Calculated properties

crystal, symmetry, case, method, remark, result
"atomic H adsorbed on fluorinated wurtzite ZnO(10-10), with 11.9 F per nm²", -, adsorbate surface density 0.75 × 10¹⁸ m⁻², r2SCAN+rVV10, "a self-trapped state could be lower; the gap nearly closes, so it's sensitive to the cell and method; the surface is metastable, as it has a lower form; a bond of the surface opens", "shortest interfacial H-O bond, adsorbate H to substrate O 0.97 angstrom"
a-HfO2/a-In3GaZn2O8 stack, -, "O atom (bonded to 1 Ga at 1.82 Å, 2 Zn at 2.04 to 2.09 Å and 1 In at 2.11 Å; 6.9 Å into the amorphous In3GaZn2O8 from the interface) in a stack", hybrid DFT (HSE06), one small model of the interface, ground-state intrinsic atomic orbital (IAO) charge on the oxygen atom -0.99 e
TS of the WCl5 + HCl abstraction channel in the gas-phase reaction of H atoms with WCl6, -, along the doublet reaction coordinate, ωB97X-D3(BJ), -, imaginary frequency ν‡ (absolute value) 563 cm⁻¹; Hirshfeld charge of the first reactant fragment -0.03 e; N_α − N_β on the first reactant fragment 0.23
the reaction AlH2* + CuCl* → AlH2Cl* + Cu* on Al-terminated θ-CuAl2(001), -, -, harmonic transition-state theory on r2SCAN+rVV10//rev-vdW-DF2, "the same calculation in rev-vdW-DF2 missed its lab check on barriers; the surface itself rearranges; the saddle is only one stage's, and another may be higher; DFT didn't follow the whole path", "common logarithm of the rate constant of the back reaction in s⁻¹ per site, at 300 °C and unit coverages 8.4"
N dopant at the O site of amorphous In-Ga-O with cation ratio In:Ga = 1:2, -, "O site initially coordinated by four Ga (1.88, 1.94, 2.03, 2.07 Å), Fermi level at the CBM, chemical potentials from ½N2 and ½O2", HISS, "a learned potential made the glass; not checked against measurements, and a related check on crystals missed; a single hole may be bound too weakly; one site in one model", formation energy at charge 0 5.35 eV
gas-phase bond fission of AlClI yielding AlCl + I, -, -, ωB97M-V//ωB97X-D3(BJ), not checked against measurements, bond dissociation energy (BDE) at 0 K 1.34 eV
bare Pt(111), -, "acetic acid adsorbed, 1.07 nm² cell", rev-vdW-DF2//r2SCAN+rVV10, this method missed its lab check on desorption; its electronic state is in doubt, molecular ΔE_ads (negative for binding) -0.65 eV
amorphous In-Ga oxide (In:Ga = 1:1), -, "O atom (bonded to 1 In and 2 Ga; 2.87 Å from the defect) at interstitial H (charge -1; as H on metal; nearest metals Ga at 1.8 Å, In at 2.0 Å, In at 2.7 Å, In at 3.1 Å and In at 3.4 Å)", HSE06 on r2SCAN geometries, such values missed their lab check; a learned potential made the glass; usually not the lowest form at this charge; includes a lasting rearrangement of the glass, ¹⁷O QCC (C_Q) 5.27 MHz
"initially bare TiN(100), then modified (N replaced by 3 F: 2.8 per nm²)", -, "recoil ejection of F from the surface, topmost F, bonded to 2 Ti atoms of the slab, initial velocity along the outward normal, 0.71 nm² supercell, T = 0 K", DFT (r2SCAN), -, mean length of its F-Ti bonds to the surface (before the kick) 2.04 Å; pre-kick Bader charge of the kicked F -0.74 e; mean Bader charge on the bonded Ti neighbors before the kick 1.84 e
"Si2Cl6 on NH2/NH-covered amorphous Si3N4 (4.3 and 4.3 per nm², respectively)", -, "undissociated, 0.86 molecules/nm²", r2SCAN+rVV10, "not checked against measurements; one small patch, and a learned potential made the glass; the surface is metastable, as it has a lower form", "energy of adsorption, negative when adsorption is favorable -1.02 eV"
H interstitial in amorphous In-Zn-O (In:Zn = 1:5), -, "site with 3 Zn neighbours, averaged over 5 sites", hybrid DFT (HSE06), a learned potential made the glass; not checked against measurements; in r2SCAN it would probably ionise first at some sites; a larger cell would probably lower r2SCAN's barrier at some sites, "E_a,min of a single metal-to-metal H hop, q = -1 0.86 eV"
TaN, P-6m2, "WC-type structure, in hydrostatic tension", DFT (r2SCAN), not checked against measurements; in r2SCAN an instability sets in before the peak, first-peak true stress of the perfect crystal under hydrostatic tensile loading 59.8 GPa; mean linear engineering strain corresponding to the ideal strength 16 %; ideal-strength-to-triaxial-modulus ratio σ_id/(3B) 0.055
amorphous 5:1:3 indium-gallium-zinc oxide, -, "In atom (bonded to 6 O; 3.51 Å from the defect) at interstitial H (charge -1; as H on metal; nearest metals Zn at 1.7 Å, In at 1.7 Å, Zn at 2.5 Å, In at 3.1 Å and In at 3.3 Å)", DFT (r2SCAN), "such values missed their lab check, which had only other elements; a learned potential made the glass; usually not the lowest form at this charge", ¹¹⁵In C_Q 185 MHz; EFG asymmetry parameter η 0.58
otherwise H-passivated Si(110) surface, -, "reaction SnH4(g) → SnH3* + H* (dissociative adsorption) at two bonded surface atoms (bare Si and bare Si), 1.25 nm² supercell", r2SCAN+rVV10, not checked against measurements, "energy of adsorption before reaction, with negative values for bound states -0.61 eV; reaction energy relative to the separated reactants -2.70 eV"
Y atom inserted into amorphous W2N, -, "geometry-optimized from the largest cavities, site average", DFT (r2SCAN), this method missed its lab check; a learned potential made the glass; a lower path may be missing; the glass settled further at some sites; single hops understate the barrier to diffusion, lowest hopping barrier (single jump) 2.58 eV; solution energy at the easiest hop's saddle against bulk Y 0.90 eV
pristine molybdenum (110) substrate, -, "N atom (bonded to 2 C and Ti) of intact adsorbed Ti(NMe2)4, adsorbed at a surface density of 0.89 × 10¹⁴ per cm²", r2SCAN on r2SCAN+rVV10 geometries, -, ground-state Bader charge of N -1.23 e
wurtzite GaN, P63mc, "Be on Ga's site, charge -1, no free-carrier scattering, averaged over directions", HSE06 (partly with r2SCAN force constants) + T-matrix and Boltzmann transport, the same calculation in r2SCAN missed its lab check on dopants that give free carriers; the defect's scattering is probably a little low, "lattice thermal conductivity at room temperature for a defect concentration of 1 × 10¹⁷ cm⁻³ 238 W/(m K); κ_ph (T = 300 K, n_def = 1 × 10¹⁸ cm⁻³) 237 W/(m K); k_L (300 K, defect conc. 1e19 cm⁻³) 223 W/(m K); lattice thermal conductivity κ_L (300 K, 1e20 defects/cm³) 162 W/(m K); lattice part of the thermal conductivity at room temperature with 1 × 10²¹ defects per cm³ 73.5 W/(m K)"
(10-10) face of AlN with all outermost Al singly NH2-terminated and all outermost N singly H-terminated, -, "reaction N-AlMe(OiPr)* + N → N-AlMe(OCMe2)* + NH (hydrogen abstraction by a radical; following N-H* + AlMe2(OiPr) → N-AlMe(OiPr)* + CH4; the grafted Al is bonded to one N and one NH2 of the surface), cell area 0.93 nm²", r2SCAN+rVV10, -, "ε_HOMO of the product slab relative to the vacuum level after removal of any volatile product -3.45 eV; E_LUMO − E_vac of the slab after reaction, with any gaseous byproduct removed -1.26 eV; outward dipole moment change Δμ per cell after the reaction step, relative to the surface before it, excluding any gas-phase product -0.08 e Å"
OH-terminated amorphous SiO2 (4.1 OH nm⁻²), -, "reaction O-H* + Ru(EtCp)2 → O-Ru(EtCp)* + EtCpH (Ru(EtCp)2 = bis(ethylcyclopentadienyl)ruthenium) at a full inhibitor layer of methanesulfonic acid (bound by MeSO3H + OH* → CH3SO3* + H2O; 3.4 per nm²), less one molecule per cell,, A = 1.45 nm², P = 10 Pa", transition-state theory on HSE06-D3(BJ)//r2SCAN+rVV10, "not checked against measurements; from a constrained structure, not a true saddle; one patch of a glass that a learned potential made; the slab has a lower form; with estimated vibrations", "activation energy for reaction out of the adsorbed state from the Arrhenius equation at 250 °C 3.13 eV; log10[k(250 °C)/s⁻¹] for the adsorbed precursor state reacting -19.1; log10 k_r (reverse reaction, k_r in s⁻¹) at 250 °C 3.6; log10 of the reaction probability per surface collision at 250 °C -29.3"
CHCH2CH2C on Ru(0001), -, -, RPBE//rev-vdW-DF2, the same calculation in rev-vdW-DF2 missed its lab check, formation energy referenced to gas-phase CH4 and H2 4.14 eV
"1T-ZrS2 monolayer, free-standing, with one top-side S point vacancy and one Pd atom", -, -, rev-vdW-DF2 on r2SCAN+rVV10 geometries, not checked against measurements, "penetration barrier from above, relative to the landing site 1.84 eV; crossing barrier from the lower face to the upper face, with the landed adatom as initial state 1.31 eV"
"model of the native oxide film on cobalt, wurtzite CoO(0001) with bridging OH at a surface density of 5.7 nm⁻²", -, "bis(ethylcyclopentadienyl)ruthenium adsorbed on a full inhibitor layer of acetic acid (bound by AcOH + OH* → C2H3O2* + H2O; 5.7 per nm²), surface cell area 1.40 nm²", transition-state theory on optB88-vdW//r2SCAN+rVV10, not checked against measurements; this method nearly closes the oxide's gap; with estimated vibrations, log10(k_des/s⁻¹) for molecular desorption at 150 °C 9.7; log10(k_des/s⁻¹) for molecular desorption at 250 °C 11.4; log10(k_des/s⁻¹) for molecular desorption at 350 °C 12.5
HfZrO4, Pc, "Pt on Hf's site, an ordered alloy, in its lowest form at each charge", hybrid DFT (HSE06), not checked against measurements, "relaxation volume in charge state 0 2.0 Å³; slope of the defect formation energy versus biaxial strain in the (001) plane (tensile positive) for charge state 0 -28 meV/%; formation energy change per unit tensile strain under [100] uniaxial stress, defect charge 0 -44 meV/%"
reaction of RhCl(PF3)2 with Si2H6 to form Rh(SiH3)(PF3)2 and SiH3Cl in the gas phase, -, -, PW6B95-D3(BJ)//ωB97X-D3(BJ), not checked against measurements, ΔH of reaction at 298 K -50.7 kJ mol⁻¹